α-quartz SiO₂, vanadium atom occupying a silicon lattice site, charge 0, spin 1/2, about C2 symmetry, nucleus: O with 2 Si at 1.61 Å, 3.59 Å from the atom with the most spin, mean of 2 alike by HSE → isotropic ¹⁷O hyperfine constant A_iso -0.95 MHz, uniaxial hyperfine constant b of the oxygen-17 nucleus (A∥ = a + 2b) -0.29 MHz, ¹⁷O NQCC -5.39 MHz, quadrupole asymmetry parameter 0.22, atomic spin population (Voronoi partitioning) 0.001 electrons